Calculated properties

| crystal | symmetry | functional | remark | enthalpy of mixing ΔH_mix from the Ibam end members Rb₂GeAs₂ and K₂GeAs₂ [meV/atom] |
|---|---|---|---|---|
| KRbGeAs₂ | Ima2, no. 46 | rev-vdW-DF2 | doubtful: it includes the strain energy of another functional's geometry | 3.054 |